SiTa₂ [I4/mcm, No. 140], 0.2 at% Si above stoichiometry | PBEsol + dilute-defect thermodynamics (remark: the same calculation in r2SCAN missed its lab check on diffusion in compounds) | c-axis effective activation energy for diffusion mediated by Si vacancies at 300 °C, E_f + Em 5.57 eV | c-axis effective activation energy for diffusion mediated by Ta vacancies at 300 °C, E_f + Em 4.95 eV | effective activation energy for diffusion along c via the Ta antisite-vacancy pair at 300 °C (formation + migration) 11.42 eV | effective activation energy for divacancy-mediated diffusion along the c axis at 300 °C (formation + migration) 6.70 eV | c-axis effective activation energy for diffusion mediated by Si interstitials at 300 °C, E_f + Em 4.46 eV | c-axis effective activation energy for diffusion mediated by Ta interstitials at 300 °C, E_f + Em 9.25 eV
Si₂Ta [P6₂22, No. 180], 0.2 at% Si above stoichiometry | r2SCAN + dilute-defect thermodynamics (remark: this method missed its lab check on diffusion in compounds) | Q_eff for basal-plane diffusion via Si vacancies at 300 °C, E_f + Em 3.49 eV | effective activation energy for diffusion in the basal plane via the Ta antisite-vacancy pair at 300 °C (formation + migration) 10.45 eV | basal-plane apparent activation energy for diffusion by the Si interstitial mechanism at 300 °C, formation plus migration 3.66 eV
NiSi [Pnma, No. 62], 0.2 at% Si above stoichiometry | r2SCAN + dilute-defect thermodynamics (remark: this method missed its lab check on diffusion in compounds) | Q_eff for Si vacancy-mediated diffusion, ∥ b, 300 °C (E_f + Em) 3.58 eV | effective activation energy for diffusion along b via the Ni antisite-vacancy pair at 300 °C (formation + migration) 7.54 eV | effective activation energy for divacancy-mediated diffusion along the b axis at 300 °C (formation + migration) 3.29 eV | Ea^eff (Ni_i, b axis, 300 °C), formation + migration 4.60 eV | Ea^eff (Si_i, b axis, 300 °C), formation + migration 2.83 eV
LuSi [Cmcm, No. 63], 0.2 at% Si above stoichiometry | r2SCAN + dilute-defect thermodynamics (remark: this method missed its lab check on diffusion in compounds; a lower path may exist) | Ea^eff (V_Si, a axis, 300 °C), formation + migration 7.74 eV | total effective activation energy Qa for diffusion parallel to the a axis by the Si antisite/vacancy defect pair at 300 °C, sum of formation and migration terms 2.13 eV | Q2V,eff (∥ a, 300 °C), E_f,2V + Em,2V 5.38 eV
RhSi [Pnma], 0.2 at.% excess Si | RPBE + dilute-defect thermodynamics (remark: the same calculation in r2SCAN missed its lab check on diffusion in compounds) | Ea^eff (V_Si, a axis, 300 °C), formation + migration 4.87 eV
Pt₂Si [I4/mmm, No. 139], 0.2 at% Pt above stoichiometry | PBEsol + dilute-defect thermodynamics (remark: the same calculation in r2SCAN missed its lab check on diffusion in compounds; a lower path may exist) | c-axis effective activation energy for diffusion mediated by Si vacancies at 300 °C, E_f + Em 3.91 eV | effective activation energy for diffusion along c via the Pt antisite-vacancy pair at 300 °C (formation + migration) 3.72 eV | effective activation energy for diffusion along c via the Si antisite-vacancy pair at 300 °C (formation + migration) 7.43 eV | effective activation energy for divacancy-mediated diffusion along the c axis at 300 °C (formation + migration) 3.19 eV | c-axis effective activation energy for diffusion mediated by Si interstitials at 300 °C, E_f + Em 5.59 eV
PdSi [Pnma, No. 62], 0.2 at% Pd above stoichiometry | PBEsol + dilute-defect thermodynamics (remark: the same calculation in r2SCAN missed its lab check on diffusion in compounds) | Ea^eff (V_Si, a axis, 300 °C), formation + migration 1.40 eV | Q_eff (E_f + Em) for diffusion via Pd interstitials, ∥ a, 300 °C 2.82 eV
Si₂Ti [Fddd, No. 70], Ti excess of 0.2 at.%, cell axes labeled in order of increasing length | RPBE + dilute-defect thermodynamics (remark: the same calculation in r2SCAN missed its lab check on diffusion in compounds) | Q_eff for Si vacancy-mediated diffusion, ∥ b, 300 °C (E_f + Em) 1.99 eV | Q_eff for Ti vacancy-mediated diffusion, ∥ b, 300 °C (E_f + Em) 7.41 eV | Ea^eff (Si_i, b axis, 300 °C), formation + migration 3.40 eV | Ea^eff (Ti_i, b axis, 300 °C), formation + migration 3.22 eV
ZrSi [Cmcm], 0.2 at.% excess Si | r2SCAN + dilute-defect thermodynamics (remark: this method missed its lab check on diffusion in compounds) | c-axis effective activation energy for diffusion mediated by Si vacancies at 300 °C, E_f + Em 4.71 eV | effective activation energy for diffusion along c via the Zr antisite-vacancy pair at 300 °C (formation + migration) 13.29 eV | effective activation energy for divacancy-mediated diffusion along the c axis at 300 °C (formation + migration) 5.95 eV | c-axis effective activation energy for diffusion mediated by Si interstitials at 300 °C, E_f + Em 4.94 eV
CaSi [Cmcm], 0.2 at.% excess Ca | r2SCAN + dilute-defect thermodynamics (remark: this method missed its lab check on diffusion in compounds; a lower path may exist; uses lower magnetic states in which it wasn't relaxed) | Ea^eff (V_Si, a axis, 300 °C), formation + migration 3.62 eV | total effective activation energy Qa for diffusion parallel to the a axis by the Ca antisite/vacancy defect pair at 300 °C, sum of formation and migration terms 2.43 eV | total effective activation energy Qa for diffusion parallel to the a axis by the Si antisite/vacancy defect pair at 300 °C, sum of formation and migration terms 8.52 eV | Q2V,eff (∥ a, 300 °C), E_f,2V + Em,2V 4.68 eV | Q_eff (E_f + Em) for diffusion via Si interstitials, ∥ a, 300 °C 4.52 eV
HfSi [Pnma], 0.2 at.% excess Si | RPBE + dilute-defect thermodynamics (remark: the same calculation in r2SCAN missed its lab check on diffusion in compounds) | c-axis effective activation energy for diffusion mediated by Si vacancies at 300 °C, E_f + Em 6.70 eV | effective activation energy for diffusion along c via the Hf antisite-vacancy pair at 300 °C (formation + migration) 13.18 eV | c-axis effective activation energy for diffusion mediated by Si interstitials at 300 °C, E_f + Em 4.53 eV
Si₃W₅ [I4/mcm, No. 140], 0.2 at% W above stoichiometry | r2SCAN + dilute-defect thermodynamics (remark: this method missed its lab check on diffusion in compounds) | c-axis effective activation energy for diffusion mediated by Si vacancies at 300 °C, E_f + Em 1.68 eV | c-axis effective activation energy for diffusion mediated by W vacancies at 300 °C, E_f + Em 3.69 eV | c-axis effective activation energy for diffusion mediated by Si interstitials at 300 °C, E_f + Em 5.84 eV
SiY [Cmcm, No. 63], 0.2 at% Y above stoichiometry | r2SCAN + dilute-defect thermodynamics (remark: this method missed its lab check on diffusion in compounds) | c-axis effective activation energy for diffusion mediated by Si vacancies at 300 °C, E_f + Em 1.27 eV | c-axis effective activation energy for diffusion mediated by Y vacancies at 300 °C, E_f + Em 5.99 eV | effective activation energy for diffusion along c via the Y antisite-vacancy pair at 300 °C (formation + migration) 2.47 eV | c-axis effective activation energy for diffusion mediated by Y interstitials at 300 °C, E_f + Em 6.04 eV
HfSi₂ [Cmcm, No. 63], 0.2 at% Hf above stoichiometry | r2SCAN + dilute-defect thermodynamics (remark: this method missed its lab check on diffusion in compounds) | c-axis effective activation energy for diffusion mediated by Si vacancies at 300 °C, E_f + Em 0.36 eV | effective activation energy for diffusion along c via the Hf antisite-vacancy pair at 300 °C (formation + migration) 2.90 eV | c-axis effective activation energy for diffusion mediated by Si interstitials at 300 °C, E_f + Em 5.01 eV
Ni2Si [Pnma], 0.2 at.% excess Ni | PBEsol + dilute-defect thermodynamics (remark: the same calculation in r2SCAN missed its lab check on diffusion in compounds; a lower path may exist) | c-axis effective activation energy for diffusion mediated by Si vacancies at 300 °C, E_f + Em 2.86 eV | effective activation energy for diffusion along c via the Ni antisite-vacancy pair at 300 °C (formation + migration) 3.00 eV | effective activation energy for divacancy-mediated diffusion along the c axis at 300 °C (formation + migration) 2.72 eV